Calculated properties

r2SCAN meta-GGA gives He trapped at a vacancy of Rh in RhAl (Pm-3m) (He next to 8 Al and 6 Rh) a Bader charge of He of -0.14 e and a Bader volume of He of 5.3 Å³.